When BaCa₂Bi₃ [P6₃/mcm] is calculated with r²SCAN, the electric field gradient Vzz at the Bi site is 105.90 10²¹ V/m², the bismuth quadrupole asymmetry parameter is 0.05 and the max ν_NQR(²⁰⁹Bi) is 180.1 MHz.
We ran r²SCAN on CaBi [P6₃/mmc] and found that its electric field gradient Vzz at the Bi site is 105.21 10²¹ V/m², its bismuth quadrupole asymmetry parameter is 0.00 and its max ν_NQR(²⁰⁹Bi) is 178.9 MHz.